Computed values

- WSeTe, two-dimensional structure, +1.2% biaxial strain in its plane: r2SCAN+rVV10 IP 5.0 eV
- GeBiInTe4, two-dimensional structure: PBEsol (remark: doubtful) IP 4.4 eV
- GeBiSbS4, sheet, +2% biaxial strain in its plane: PBE (remark: doubtful) IP 5.8 eV
- CdSn3O4, two-dimensional structure: PW91 (remark: doubtful) IP 5.1 eV
- WSSe, sheet, +2.4% biaxial strain in its plane: HSE06@PBE (remark: doubtful) IP 5.9 eV
- Sb2SeTe2, two-dimensional structure, +2.4% biaxial strain in its plane: r2SCAN+D3(BJ) (remark: doubtful) IP 5.2 eV
- MoSSe, two-dimensional structure, +1% biaxial strain in its plane: PBE (remark: doubtful) IP 5.1 eV
- Bi3In2GaSe6Te3, two-dimensional structure: HSE06 (remark: doubtful) IP 5.4 eV
- MoW3S2Se6, sheet: PBEsol (remark: doubtful) IP 5.5 eV
- GaTe, two-dimensional structure, -2% biaxial strain in its plane: r2SCAN+rVV10 IP 5.6 eV
- GeBi2Se2Te2, two-dimensional structure: PBE (remark: doubtful) IP 5.2 eV
- ZnGa2Se4, two-dimensional structure: PBE IP 4.9 eV
- CdMgCl4, two-dimensional structure: PW91 IP 8.0 eV
- GeSe, two-dimensional structure, +4.8% uniaxial strain along a shortest lattice vector, other dimensions held: PBEsol IP 4.7 eV
- CdI2, two-dimensional structure, +0.8% biaxial strain in its plane: LDA IP 6.5 eV
- CrOCl, two-dimensional structure, +0.8% biaxial strain in its plane: PBEsol IP 5.6 eV
- HfZrP2ICl, two-dimensional structure: optB88-vdW IP 5.8 eV
- InSbSeTe2, sheet: PBEsol (remark: doubtful) IP 4.8 eV
- SnPtS4, sheet: PBEsol IP 6.3 eV
- HfZrSe3Te, two-dimensional structure: r2SCAN IP 5.1 eV
- Na2H6SnS6, sheet: PBE+D3(BJ) IP 5.6 eV
- Bi3SbTe6, two-dimensional structure: rSCAN IP 5.4 eV
- Sn2SO, two-dimensional structure, -1% biaxial strain in its plane: PBEsol (remark: doubtful) IP 5.0 eV
- GeAsSe, sheet: HSE06+D3(BJ) IP 6.2 eV
- SnSiS2Se2, two-dimensional structure: HSE06 (remark: doubtful) IP 6.6 eV
- Sn2GeMgO4, sheet, -0.8% uniaxial strain along a shortest lattice vector: PBEsol (remark: doubtful) IP 4.6 eV
- Hf3ZrSe8, sheet, +6% uniaxial strain along a shortest lattice vector: HSE03 IP 6.0 eV
- Bi2InSbSe6, two-dimensional structure: HSE06@PBE (remark: doubtful) IP 5.8 eV
- VBr3, two-dimensional structure, +1% biaxial strain in its plane: LAK IP 6.3 eV
- PtSe2, two-dimensional structure: PBEsol IP 5.7 eV
- PbO, two-dimensional structure, +0.5% uniaxial strain along a shortest lattice vector: PBE IP 4.5 eV
- BN, two-dimensional structure, +1.6% biaxial strain in its plane: PW91 IP 5.9 eV